Calculated properties

At the HSE06 + spin-orbit coupling level, the Al0.6875Ga0.3125As0.375P0.625/AlP0.3125As0.6875 heterojunction on a (001) GaAs substrate shows a conduction band offset of the second layer with respect to the first layer of -0.0239 eV, a valence band offset of the first layer with respect to the second layer of 0.0930 eV, a calculated energy gap of the first layer of 1.86 eV and a calculated energy gap of the second layer of 1.93 eV. At the r2SCAN+rVV10 level, Bi2O3(010) deposited on BaZnOS(110) shows a W_sep of 0.971 J/m², a minimum distance across the interface d_min of 1.91 Å and an interface dipole potential of -0.113 eV. According to r2SCAN+rVV10 with HSE06 band edges, a FeNi3(111) contact on LaSeF(0001) (remark: this method failed a lab check: a barrier's change between two metals on one substrate) has an E_c − E_F at the interface of 0.0596 eV and an E_F − E_v at the interface of 2.39 eV. According to DFT-r2SCAN, IrMg on a-Al2O3 (remark: a learned potential made the glass; this method failed a lab check: effective work function on HfO₂) has an effective work function (EWF) of 3.42 eV. According to DFT-r2SCAN, Mn4FeCo3 [Immm] has a magnetic moment per atom of 0.0 μ_B/atom. At the r2SCAN+rVV10 level, CuPN2(110) deposited on Cu2CdSiSe4(010) shows a W_sep of 0.660 J/m², a minimum distance across the interface d_min of 1.95 Å and an interface dipole potential of 0.620 eV. According to r2SCAN+rVV10, SrMg2As2(0001) deposited on YOF(0001) has a W_sep of 0.453 J/m², a minimum distance across the interface d_min of 2.10 Å and an interface dipole potential of 1.11 eV. According to r2SCAN+rVV10, SrNiF6(10-10) deposited on BaHCl(001) has a W_sep of 0.382 J/m², a minimum distance across the interface d_min of 2.65 Å and an interface dipole potential of 1.70 eV.